Q: What does r2SCAN+rVV10//rev-vdW-DF2 give for CH3NH2(a) → CH3(a) + NH2(a) on the iridium (111) surface (remark: the same calculation in rev-vdW-DF2 missed its lab check; a stray imaginary mode, so a lower structure may lie near)?
A: The activation barrier from the adsorbed reactant is 2.65 eV and the energy of the transition state relative to the gas-phase reactant is 0.91 eV.

Task: estimate the ωB97M-V/C-PCM//B3LYP-D4 result for the aqueous cleavage of the Ge-S bond of Ge(OH)3-SGeH3 (a cluster model of sulfur-passivated germanium) by water (alternative associative route rather than the lowest found, in neat water with 3 additional explicit waters) (remark: this method missed its lab check).
Answer: Gibbs energy barrier at 25 °C (largest rise from the reactants or any minimum reached first) 89.6 kJ/mol

Task: estimate the r2SCAN result for Si occupying Co sites at the coincidence-lattice interface of B20-structured CoSi(001) against Ti-terminated TiN(111) (interface area per antisite atom 1.15 nm², commensurate at 6:15 surface cells, 0° twist, TiN strains 1.5% / -2.4%) (remark: not checked against measurements; an idealized interface, with no sites tried inside the TiN; the host has moments that may be an artifact; the interface was relaxed in a higher electronic state; the conductor would break within itself first).
Answer: free-surface segregation energy from a substitutional site in bulk CoSi (negative if bound) (antisite atom on the TiN fracture surface) -2.45 eV

Q: What does transition-state theory on rev-vdW-DF2//r2SCAN+rVV10 (no better than guessing on published processes) give for the initial uptake of Mo(C6H6)2 after the inhibitor aniline (100 Pa; a layer with a one-molecule gap in each cell wherever it stays) on Mo(110) (bare) against a-Si3N4 terminated by NH2 at 4.3 per nm² and NH at 4.3 per nm² (at 10 Pa precursor) (remark: this method missed its lab check on sticking probabilities; first steps on ideal surfaces, not a film's selectivity; one patch of a glass that a learned potential made; the limits are for a further step that takes 1 s or no time; the slab has a lower form; this approach missed its lab check on selectivity; uptake on Si3N4 may be too low)?
A: The lower limit of log10 of the uptake rate on Mo(110) over that on Si3N4 (150 °C) is 18.0, the lower limit of log10 of the uptake rate on Mo(110) over that on Si3N4 (250 °C) is 15.6, the lower limit of log10 of the uptake rate on Mo(110) over that on Si3N4 (350 °C) is 13.9, the upper limit of log10 of the uptake rate on Mo(110) over that on Si3N4 (150 °C) is 21.6, the upper limit of log10 of the uptake rate on Mo(110) over that on Si3N4 (250 °C) is 18.3 and the upper limit of log10 of the uptake rate on Mo(110) over that on Si3N4 (350 °C) is 16.0.

Task: estimate the HSE06 result for a Si dangling bond (backed by three C) with P in place of the Si near the interface of SiO2 on the polar faces of 4H-SiC (model 3) (0.7 Å deep in 4H-SiC, interface 1, Si-face (0001) 4H-SiC/SiO2) (remark: one site in one model).
Answer: net spin moment (charge state +2) 0.00 μB, length of the P atom's shortest bond, to C (charge state +2) 1.734 Å and intrinsic atomic orbital (IAO) charge of the P atom (charge state +2) 1.26 e

Task: estimate the ωB97M-V/SMD//B3LYP-D4 with no outer waters result for the [Ru(CH4N2S)(H2O)5]³⁺ complex in water (octahedral, doublet, ligand bound by 1 S; ligand, in any protonation state: thiourea).
Answer: Wiberg bond order from Ru to the ligand's S 0.89, lowest Wiberg bond order from Ru to water 0.27 and highest Wiberg bond order from Ru to water 0.37

Q: What does r2SCAN give for Cr on Zr's site in ZrO2 (P42/nmc) (remark: this charge state isn't settled)?
A: The local moment on the Cr atom (charge +1, in its PAW sphere) is 0.95 μB, the local moment on the Cr atom (charge 0, in its PAW sphere) is 1.81 μB, the local moment on the Cr atom (charge -1, in its PAW sphere) is 2.65 μB and the local moment on the Cr atom (charge -2, in its PAW sphere) is 3.34 μB.

Q: What does r2SCAN+rVV10//rev-vdW-DF2 give for the reaction BO* → B* + O* on Ru/Si-terminated CsCl-type RuSi(110) (remark: the same calculation in rev-vdW-DF2 missed its lab check; the surface itself rearranges)?
A: The activation barrier from the adsorbed reactant is 2.27 eV.